Task: estimate the DFT-r2SCAN result for the (211) surface of CuMn in P4/mmm, #123.
Answer: work function 4.07 eV

Task: estimate the r²SCAN+U result for Ca4NiO5 in Pmn21, #31.
Answer: formation energy -2.83 eV/atom